* orthorhombic MgCuZn$_3$O$_5$ (Imm2): DFT (PBEsol) electronic DOS in a window of about ±0.2 eV centered on the Fermi energy 0.293 states/eV per atom, spin polarization P close to the Fermi level -74.78 %, maximum spin magnetic moment on a single atom 0.576 μB
* SbSc<sub>2</sub>Te (P4/mmm, no. 123): DFT (PBEsol) electronic DOS in a window of about ±0.2 eV centered on the Fermi energy 0.482 states/eV per atom, Fermi velocity averaged over the Fermi surface 5.482 10⁵ m/s, Hill shear modulus 39.86 GPa, VRH Young's modulus 101.0 GPa, elastic modulus C<sub>11</sub> 120.7 GPa, elastic modulus C<sub>12</sub> 75.52 GPa
* InNiSb (F-43m): r²SCAN+rVV10 electronic DOS in a window of about ±0.2 eV centered on the Fermi energy 0.332 states/eV per atom, Fermi velocity averaged over the Fermi surface 7.600 10⁵ m/s
* CuIrTiZn (F-43m, no. 216): r²SCAN+SOC electronic DOS in a window of about ±0.2 eV centered on the Fermi energy 0.847 states/eV per atom, Fermi velocity averaged over the Fermi surface 3.382 10⁵ m/s